First-principles data

Task: estimate the r2SCAN+rVV10 result for PbPdBr₅ (lead palladium bromide) (#15).
Answer: shortest Pd–Br bond length 2.46 Å and shortest Pb–Br bond length 3.05 Å

Q: What does r2SCAN shifted to the HSE06 gap give for ClO₄Y₃ (#63)?
A: The static index of refraction (electronic only) is 1.86, the electronic contribution to the dielectric constant is 3.47, the refractive index at a wavelength of 589 nm is 1.89, the birefringence Δn at long wavelengths is 0.013, the optical birefringence at 589 nm is 0.015 and the νd is 45.